DFT (r2SCAN) predicts that a Ga atom (bonded to 5 O; 3.35 Å from the defect) at an O vacancy (charge +2; the missing O was bonded to 1 In and 2 Ga; nearest metals Ga at 2.1 Å, Ga at 2.2 Å, In at 2.9 Å, In at 3.3 Å and Ga at 3.4 Å) in a-InGaO (In:Ga = 1:2) (remark: not checked against measurements; a learned potential made the glass; without the cell's charged background, about 0.2 eV higher per unit of positive charge; with the core hole its sign may differ) has an initial-state Ga 1s binding-energy shift (relative to its element's mean in the defect-free film) of -0.10 eV and an initial-state Ga 1s binding-energy shift (relative to the same atom without the defect) of 0.21 eV.
DFT (r2SCAN) predicts that a Ga atom (bonded to 4 O; 2.81 Å from the defect) at interstitial H (charge +1; as a hydroxyl; nearest metals Ga at 2.5 Å, Ga at 2.6 Å, In at 2.8 Å, Ga at 2.8 Å and Ga at 2.8 Å) in amorphous In-Ga oxide (In:Ga = 1:5) (remark: not checked against measurements; a learned potential made the glass; includes a lasting rearrangement of the glass; without the cell's charged background, about 0.2 eV higher per unit of positive charge; with the core hole its sign may differ) has an initial-state Ga 1s binding-energy shift (relative to its element's mean in the defect-free film) of 0.16 eV and an initial-state Ga 1s binding-energy shift (relative to the same atom without the defect) of 0.07 eV.
DFT (r2SCAN) gives a Ga atom (neighbours O at 1.80, 1.87, 1.88 and 1.88 Å; nearest metal Ga at 2.87 Å; 2.11 Å from the defect) at an O vacancy (charge +2; the missing O was bonded to 2 Ga and 2 Zn; nearest metals Ga at 2.1 Å, Zn at 2.2 Å, Ga at 2.4 Å, Ga at 3.5 Å and Zn at 3.5 Å) in a-GaZnO (Ga:Zn = 2:1) (remark: not checked against measurements; a learned potential made the glass; includes a lasting rearrangement of the glass; without the cell's charged background, about 0.2 eV higher per unit of positive charge; with the core hole its sign may differ) an initial-state Ga 1s binding-energy shift (relative to its element's mean in the defect-free film) of 0.47 eV and an initial-state Ga 1s binding-energy shift (relative to the same atom without the defect) of 0.67 eV.
DFT (r2SCAN) predicts that a Ga atom (bonded to 5 O; to 4 O without the defect; 2.51 Å from the defect) at interstitial H (charge +1; as a hydroxyl; nearest metals Ga at 2.5 Å, Ga at 2.5 Å, Zn at 2.9 Å, In at 3.0 Å and In at 3.9 Å) in amorphous indium gallium zinc oxide with an atomic ratio of In:Ga:Zn = 1:2:1 (remark: not checked against measurements; a learned potential made the glass; without the cell's charged background, about 0.2 eV higher per unit of positive charge; with the core hole its sign may differ) has an initial-state Ga 1s binding-energy shift (relative to its element's mean in the defect-free film) of 0.46 eV and an initial-state Ga 1s binding-energy shift (relative to the same atom without the defect) of 0.24 eV.
DFT (r2SCAN) predicts that a Ga atom (bonded to 4 O; 3.60 Å from the defect) at an O vacancy holding two H (charge +2; as one H on metal and a hydroxyl; the missing O was bonded to 3 Ga; nearest metals Ga at 1.9 Å, Ga at 2.0 Å, Ga at 2.1 Å, Zn at 3.0 Å and Ga at 3.1 Å) in amorphous Ga-Zn oxide (Ga:Zn = 5:1) (remark: not checked against measurements; a learned potential made the glass; without the cell's charged background, about 0.2 eV higher per unit of positive charge; with the core hole its sign may differ) has an initial-state Ga 1s binding-energy shift (relative to its element's mean in the defect-free film) of 0.34 eV and an initial-state Ga 1s binding-energy shift (relative to the same atom without the defect) of -0.04 eV.
DFT (r2SCAN) predicts that a Ga atom (bonded to 4 O; to 5 O without the defect; 3.77 Å from the defect) at an O vacancy with one H 2.7 Å away (charge -1; as H on metal; the missing O was bonded to 1 In and 3 Zn; the metals nearest to the vacant site are In at 1.4 Å, Zn at 2.2 Å, Zn at 2.4 Å, Zn at 3.0 Å and In at 3.2 Å) in amorphous InGaZnO4 (remark: not checked against measurements; a learned potential made the glass; metals trap two of the electrons, and in HSE06 such forms are almost never as stable as charge +1; includes a lasting rearrangement of the glass; without the cell's charged background, about 0.2 eV higher per unit of positive charge; with the core hole its sign may differ) has an initial-state Ga 1s binding-energy shift (relative to its element's mean in the defect-free film) of 0.53 eV and an initial-state Ga 1s binding-energy shift (relative to the same atom without the defect) of 0.13 eV.
DFT (r2SCAN) gives a Ga atom (bonded to 4 O; 2.61 Å from the defect) at interstitial H (charge -1; as H on metal; nearest metals Zn at 1.7 Å, Zn at 1.7 Å, Ga at 2.6 Å, Ga at 3.0 Å and Zn at 3.4 Å) in a-GaZnO (Ga:Zn = 1:1) (remark: not checked against measurements; a learned potential made the glass; the structure isn't a minimum in HSE06; usually not the lowest form at this charge; without the cell's charged background, about 0.2 eV higher per unit of positive charge; with the core hole its sign may differ) an initial-state Ga 1s binding-energy shift (relative to its element's mean in the defect-free film) of -0.28 eV and an initial-state Ga 1s binding-energy shift (relative to the same atom without the defect) of -0.09 eV.
DFT (r2SCAN) gives a Ga atom (neighbours O at 1.81, 1.82 and 1.83 Å; H at 1.74 Å; nearest metal Ga at 2.90 Å; 1.74 Å from the defect) at an O vacancy holding one H (charge +1; as H on metal; the missing O was bonded to 1 In and 2 Ga; nearest metals Ga at 1.9 Å, Ga at 1.9 Å, In at 2.4 Å, In at 3.4 Å and Ga at 3.5 Å) in a-InGaO (In:Ga = 1:1) (remark: not checked against measurements; a learned potential made the glass; without the cell's charged background, about 0.2 eV higher per unit of positive charge; with the core hole its sign may differ) an initial-state Ga 1s binding-energy shift (relative to its element's mean in the defect-free film) of 0.57 eV and an initial-state Ga 1s binding-energy shift (relative to the same atom without the defect) of 0.69 eV.